r2SCAN+rVV10 predicts that the etch step (*Si)SiF3 → *SiF + SiF2(g) (SiF2 leaving; once the site has reacted with 2 F2) on slab of Si(110) whose top-layer atoms are each capped with one F (simulation cell of 1.25 nm²) has a zero-point correction to the activation barrier of -0.05 eV. r2SCAN+rVV10 gives the reaction SiCl2(g) + Cl* → SiCl3* (insertion in a surface bond) at a surface Si atom on Si(001)-(2×1)-Cl surface, one C atom located just below the surface reaction site (A = 2.36 nm² per surface cell) a ZPE(TS) − ZPE(adsorbed state) of 0.01 eV, a difference in zero-point energy between the transition state and the separated reactants of 0.02 eV, a zero-point correction to E_ads before reaction of 0.01 eV and a ΔE_ZPE of the product state, referenced to the separated reactants of 0.06 eV. r2SCAN+rVV10 predicts that the etch step *NH + HBr(g) → Br (on 1 Al) + *NH-H (HBr splitting its H-Br bond) on F/H-terminated AlN(10-10) (one F per surface Al, one H per surface N) (simulation cell of 0.93 nm²) has a zero-point vibrational energy (ZPVE) correction to the barrier height from the adsorbed state of 0.00 eV, a zero-point correction to the barrier measured from the separated reactants of 0.03 eV, a ΔZPE for reactant adsorption of 0.03 eV and a vibrational zero-point correction to the product energy with respect to the infinitely separated reactants of 0.14 eV. r2SCAN+rVV10 predicts that the etch step *NH + HF(g) → F (on 1 Ga) + *NH-H (HF splitting its H-F bond; once the site has reacted with 1 HF) on clean GaN(10-10) (simulation cell of 0.99 nm²) has a zero-point vibrational energy (ZPVE) correction to the barrier height from the adsorbed state of -0.07 eV, a zero-point correction to the barrier measured from the separated reactants of -0.02 eV, a ΔZPE for reactant adsorption of 0.05 eV and a vibrational zero-point correction to the product energy with respect to the infinitely separated reactants of 0.12 eV. r2SCAN+rVV10 gives the etch step (*N)SiF3 + HF(g) + H2O(g) → *NH + H2O(g) + SiF4(g) (HF breaking the last Si-N back bond, with H2O as the proton's relay; once the site has reacted with 2 HF) on (0001) face of beta-Si3N4 carrying 6.0 OH and 6.0 NH groups per square nanometer (simulation cell of 1.50 nm²) (remark: the surface is metastable, as it has a lower form) a zero-point vibrational energy (ZPVE) correction to the barrier height from the adsorbed state of -0.13 eV, a zero-point correction to the barrier measured from the separated reactants of 0.04 eV, a zero-point vibrational energy (ZPVE) correction to the coadsorption energy of the two unreacted molecules of 0.17 eV and a ΔZPE of reaction (isolated reactants to isolated products) of 0.08 eV. r2SCAN+rVV10 predicts that the reaction O-H* + O-MoF5* → (O)2MoF4* + HF (later ligand exchange; following O-H* + MoF6 → O-MoF5* + HF; the grafted Mo is bonded to one O and one OH of the surface) on a-InGaZnO4 surface, OH coverage 6.9 nm⁻² (A = 1.16 nm² per surface cell) (remark: one patch of a glass that a learned potential made) has a zero-point energy difference between transition state and initial state of -0.13 eV and a ZPE(separated products) − ZPE(initial state) of -0.12 eV. r2SCAN+rVV10 predicts that the reaction O-H* + HfCp2Cl2 → O-Hf(C5H5)2Cl* + HCl (first ligand exchange) on silanol-terminated SiO2(101) in the α-cristobalite structure, α_OH = 4.9 OH/nm² (single silanols only) (A = 1.63 nm² per surface cell) has a ZPE(TS) − ZPE(adsorbed state) of -0.01 eV, a difference in zero-point energy between the transition state and the separated reactants of -0.01 eV, a zero-point correction to E_ads before reaction of 0.00 eV and a ΔZPE of reaction (separated reactants → separated products) of -0.14 eV. r2SCAN+rVV10 gives the reaction H* + H* → H2(g) (recombinative desorption) at the two atoms of one dimer (Si-H and Si-H) on otherwise clean 1 ML Si/Ge(001)-(2×1) (A = 2.56 nm² per surface cell) a zero-point energy difference between transition state and initial state of -0.11 eV and a ZPE(separated products) − ZPE(initial state) of -0.16 eV.